{"compound": "Sr2LaTaO6", "space_group": "C2/m", "method": "DFT-LDA", "remark": "doubtful: it includes the strain energy of another functional's geometry", "E_f [eV per atom]": -3.44}
{"compound": "MgHg2Zn5Te8", "space_group": "P3m1", "method": "DFT (PBEsol)", "E_f [eV per atom]": -0.37}
{"compound": "Ti4CuAl5", "space_group": "P-6m2", "method": "MACE-MPA-0 (machine-learned potential)", "E_f [eV per atom]": -0.25}
{"compound": "Cd3SSeTe", "space_group": "Imm2", "method": "DFT-LDA", "E_f [eV per atom]": -0.50}